Calculated properties

Calculations on Rh2Ni2Co5 in P-1, no. 2 with r²SCAN yield a 3d-projected electron count per Co site in the occupied bands of 7.7, an EF-referenced center of mass of the occupied Co 3d partial DOS of -2.97 eV, a 3d-projected electron count per Ni site in the occupied bands of 8.8, an EF-referenced center of mass of the occupied Ni 3d partial DOS of -2.31 eV, a 4d-projected electron count per Rh site in the occupied bands of 8.4 and an EF-referenced center of mass of the occupied Rh 4d partial DOS of -3.17 eV.
Calculations on AlIn4Au5 in P1, no. 1 with r²SCAN yield a 3p-projected electron count per Al site in the occupied bands of 2.4 and an EF-referenced center of mass of the occupied Al 3p partial DOS of -4.23 eV.
Calculations on Ni12Gd2P7 in P-6, no. 174 with r²SCAN yield a 5d-projected electron count per Gd site in the occupied bands of 2.6, an EF-referenced center of mass of the occupied Gd 5d partial DOS of -3.67 eV, a 4f-projected electron count per Gd site in the occupied bands of 7.1, an EF-referenced center of mass of the occupied Gd 4f partial DOS of -4.90 eV, a 3d-projected electron count per Ni site in the occupied bands of 8.8 and an EF-referenced center of mass of the occupied Ni 3d partial DOS of -2.43 eV.
With r²SCAN+U+rVV10, we obtain for KTlMoCl6 in P-31c a 3p-projected electron count per K site in the occupied bands of 6.0, an occupied K 3p band center relative to the valence band maximum of -11.91 eV, a 6s-projected electron count per Tl site in the occupied bands of 2.0, an occupied Tl 6s band center relative to the valence band maximum of -3.09 eV, a 6p-projected electron count per Tl site in the occupied bands of 0.7 and a 4d-projected electron count per Mo site in the occupied bands of 4.4.
Calculations on RaAs3 in C2/m with r²SCAN+rVV10 yield a 4s-projected electron count per As site in the occupied bands of 1.7, an EF-referenced center of mass of the occupied As 4s partial DOS of -11.30 eV, a 4p-projected electron count per As site in the occupied bands of 3.7 and an EF-referenced center of mass of the occupied As 4p partial DOS of -3.48 eV.
Calculations on CoCeC2 in Cc, no. 9 with r²SCAN yield a 2p-projected electron count per C site in the occupied bands of 3.1 and an EF-referenced center of mass of the occupied C 2p partial DOS of -5.10 eV.
Calculations on AuNi3As8 in R-3, no. 148 with r²SCAN yield a 4p-projected electron count per As site in the occupied bands of 3.4 and an EF-referenced center of mass of the occupied As 4p partial DOS of -3.84 eV.
Calculations on C6H6BrFeNO3S2 in P21/c, no. 14 with r²SCAN+rVV10 yield a 4p-projected electron count per Br site in the occupied bands of 5.5 and an occupied Br 4p band center relative to the valence band maximum of -1.30 eV.
With r²SCAN, we obtain for LiTlUS3 in Cmcm a 6s-projected electron count per Tl site in the occupied bands of 1.9, an occupied Tl 6s band center relative to the valence band maximum of -4.89 eV, a 6p-projected electron count per Tl site in the occupied bands of 0.8, a 6d-projected electron count per U site in the occupied bands of 2.4, a 5f-projected electron count per U site in the occupied bands of 2.9 and an occupied U 5f band center relative to the valence band maximum of -0.81 eV.
With r²SCAN, we obtain for CuIrSr3 in Pmmn, no. 59 a 5d-projected electron count per Ir site in the occupied bands of 8.8, an EF-referenced center of mass of the occupied Ir 5d partial DOS of -1.71 eV, a 3d-projected electron count per Cu site in the occupied bands of 9.9 and an EF-referenced center of mass of the occupied Cu 3d partial DOS of -2.77 eV.
Calculations on ZnPt6Rh2 in P42/mnm, no. 136 with r²SCAN yield a 4d-projected electron count per Rh site in the occupied bands of 8.3, an EF-referenced center of mass of the occupied Rh 4d partial DOS of -2.50 eV, a 5d-projected electron count per Pt site in the occupied bands of 8.9, an EF-referenced center of mass of the occupied Pt 5d partial DOS of -3.48 eV, a 3d-projected electron count per Zn site in the occupied bands of 10 and an EF-referenced center of mass of the occupied Zn 3d partial DOS of -7.07 eV.
With r²SCAN, we obtain for Ga2PdMgSc4 in R-3m, no. 166 a 4p-projected electron count per Ga site in the occupied bands of 3.0 and an EF-referenced center of mass of the occupied Ga 4p partial DOS of -2.32 eV.